Simulation summary

TaPt₂Cu in Pmmn
functional: DFT (r2SCAN)
η of the EFG at Ta: 0.10
platinum electric field gradient (V_zz): 5.64 ×10²¹ V/m²
η of the EFG at Pt: 0.34

Sr₂Pt₂Ge in C2/c
functional: DFT (r2SCAN)
η of the EFG at Ge: 0.43

CoRuRh₂Ir₄ in P2/m
functional: DFT (r2SCAN)
η of the EFG at Co: 0.05
ruthenium electric field gradient (V_zz): -2.09 ×10²¹ V/m²

Sr₂Pd₄AuSb₃ in P4̄m2
functional: DFT (r2SCAN)
η of the EFG at Sr: 0.35
size of the Sr NMR quadrupolar coupling C_Q: 0.377 MHz
highest zero-field quadrupole resonance frequency of the Sr nuclei: 0.062 MHz
gold electric field gradient (V_zz): 13.1 ×10²¹ V/m²
η of the EFG at Au: 0.00

TlOs(SO₄)₂ in C2/m
functional: DFT (r2SCAN)
η of the EFG at S: 0.19

Ba₂SrZn in P4/mmm
functional: DFT (r2SCAN)
η of the EFG at Ba: 0.00
η of the EFG at Sr: 0.00
η of the EFG at Zn: 0.00

Ba₈RhPt₂Zn in P2/m
functional: DFT (r2SCAN)
η of the EFG at Rh: 0.69
platinum electric field gradient (V_zz): -5.57 ×10²¹ V/m²
η of the EFG at Pt: 0.76
zinc electric field gradient (V_zz): 1.06 ×10²¹ V/m²
η of the EFG at Zn: 0.94

Gd₃OsAl₃Ge₂ in P6̄2m
functional: DFT (r2SCAN)
η of the EFG at Gd: 0.22
osmium electric field gradient (V_zz): -8.41 ×10²¹ V/m²
η of the EFG at Os: 0.00

ZrPd₆Au₅ in Cmmm
functional: DFT (r2SCAN)
η of the EFG at Zr: 0.06

CaAgP in P6̄2m
functional: DFT (r2SCAN)
η of the EFG at Ag: 0.11

Ba₄Zn₂In in R3̄m
functional: DFT (r2SCAN)
η of the EFG at Zn: 0.00
η of the EFG at In: 0.00

Sc₄Co₃Au in P4/mmm
functional: DFT (r2SCAN)
η of the EFG at Sc: 0.45
gold electric field gradient (V_zz): 1.04 ×10²¹ V/m²
η of the EFG at Au: 0.00

RhIrTaO₆ in P4₂nm
functional: DFT (r2SCAN)
η of the EFG at Ta: 0.27

Nb₂NiAu in P4/mmm
functional: DFT (r2SCAN)
η of the EFG at Nb: 0.44

Hf₃PtCu₂Zn₃ in P6̄2m
functional: DFT (r2SCAN)
η of the EFG at Hf: 0.44
platinum electric field gradient (V_zz): 10.6 ×10²¹ V/m²
η of the EFG at Pt: 0.00

Mg2Ir5SiB2 in P4/mbm
functional: DFT (r2SCAN)
η of the EFG at B: 0.51
size of the B NMR quadrupolar coupling C_Q: 0.155 MHz
highest zero-field quadrupole resonance frequency of the B nuclei: 0.081 MHz

Ba₈RhAu₂Zn in P2/m
functional: DFT (r2SCAN)
η of the EFG at Zn: 0.65

Ca₂Ir₅InSi₂ in P4/mbm
functional: DFT (r2SCAN)
η of the EFG at Si: 0.85

ScAu₄Si₂ in Cmmm
functional: DFT (r2SCAN)
η of the EFG at Si: 0.12

Sr₂RhPtSn₄ in Amm2
functional: DFT (r2SCAN)
η of the EFG at Rh: 0.08
platinum electric field gradient (V_zz): -8.02 ×10²¹ V/m²
η of the EFG at Pt: 0.44

Sr₂HgO₂At₂ in C2/m
functional: r2SCAN+rVV10
η of the EFG at At: 0.04

Co₃Ni₂Pt₂ in C2/m
functional: DFT (r2SCAN)
η of the EFG at Ni: 0.78
platinum electric field gradient (V_zz): -3.25 ×10²¹ V/m²
η of the EFG at Pt: 0.80

VNiRhPt in I4̄m2
functional: DFT (r2SCAN)
η of the EFG at V: 0.15

Sn₅GeSe₆ in C2/m
functional: r2SCAN+rVV10
η of the EFG at Ge: 0.18